Calculated properties

DFT (r2SCAN) run on Mn3Fe4 [R3m, rhombohedral] (remark: not the ground state; doubtful) finished: E_form = 0.18 eV atom⁻¹
DFT-PBEsol run on Ta11NbSe48I4 [P2, monoclinic] finished: reciprocal of the direction-averaged inverse hole effective mass = 0.793 m_0, Hill-averaged shear modulus GH = 8.16 GPa, VRH-averaged elastic modulus E = 21.88 GPa, highest Γ-point phonon frequency of the simulation cell = 307.1 cm-1, Poisson's ratio (Hill) = 0.341, polycrystalline longitudinal sound velocity = 2.315 km s⁻¹
hybrid DFT (HSE06) run on vanadium dioxide(110) surface [Cmcm, orthorhombic], d_slab = 9.3 Å finished: maximum local spin moment = 1.240 μ_B
HSE12s run on Sr2Au4Ge3As [P-4m2, tetragonal], point defect V_Au^{0} (site 1 of 3), 30-atom supercell finished: electronic DOS in a window of about ±0.4 eV centered on the Fermi energy = 0.346 states/eV per atom
r2SCAN+SOC run on MgSc4AgZn2 [R-3m, rhombohedral] (remark: doubtful: it includes the strain energy of another functional's geometry) finished: E_form = -0.29 eV atom⁻¹
hybrid DFT (HSE06) run on Zr3GeO8 [I-42m, tetragonal], point defect Pt_Zr (4-fold site), 1/12 substitution finished: unit-cell parameter a = 4.992 Å, lattice parameter c = 10.51 Å, mean dopant-site bond length (CN = 4) = 2.005 Å, relative change in volume per atom = 0.204 %
DFT (r2SCAN) run on scandium monosulfide(11-20) surface [P63/mmc, hexagonal], d_slab = 9.0 Å finished: electronic DOS in a window of about ±0.4 eV centered on the Fermi energy = 0.607 states/eV per atom
DFT (r2SCAN) run on WAlN2(11-20) surface [P3m1, trigonal], d_slab = 7.5 Å finished: mean NN distance = 1.880 Å, slab thickness d between the centres of the outermost atoms = 6.331 Å, minimum nearest-neighbour distance = 1.776 Å